* monoclinic Li3Nb2VO6 [C2/m]: r²SCAN+U shifted to the HSE06 gap direct absorption coefficient at 589 nm 35 per μm
* triclinic C4H10Sb [P-1]: r²SCAN+rVV10 shifted to the HSE06 gap direct absorption coefficient at 589 nm 16 per μm
* monoclinic Sr2RhSnO6 [P21/c]: r²SCAN shifted to the HSE06 gap direct absorption coefficient at 589 nm 43 per μm
* CH5SeSBr3 [P1]: r²SCAN+rVV10 shifted to the HSE06 gap direct absorption coefficient at 589 nm 8.8 per μm
* rhombohedral Na6PdP2 [R-3m]: r²SCAN shifted to the HSE06 gap direct absorption coefficient at 589 nm 17 per μm
* trigonal CsAgPdCl6 [P312]: r²SCAN+rVV10 shifted to the HSE06 gap direct absorption coefficient at 589 nm 2.1 per μm
* monoclinic K3Sr(PO4)2 [C2/m]: r²SCAN shifted to the HSE06 gap direct absorption coefficient at 589 nm 34 per μm, limiting efficiency of a 0.5-micrometre-thick solar cell based on the direct absorption spectrum 20.3 %
* tetragonal Li4NpS5 [I4/m]: r²SCAN shifted to the HSE06 gap direct absorption coefficient at 589 nm 14 per μm, limiting efficiency of a 0.5-micrometre-thick solar cell based on the direct absorption spectrum 29.3 %
* monoclinic SnNSe [P21/c]: r²SCAN+rVV10 shifted to the HSE06 gap direct absorption coefficient at 589 nm 12 per μm
* RbAuTe2 [P4/mbm]: r²SCAN+rVV10 shifted to the HSE06 gap direct absorption coefficient at 589 nm 31 per μm
* C12H14BiBr5N2 [P21/c]: r²SCAN shifted to the HSE06 gap + spin-orbit coupling direct absorption coefficient at 589 nm 12 per μm
* orthorhombic TlBiSeCl2 [Cmcm]: r²SCAN+rVV10 shifted to the HSE06 gap direct absorption coefficient at 589 nm 57 per μm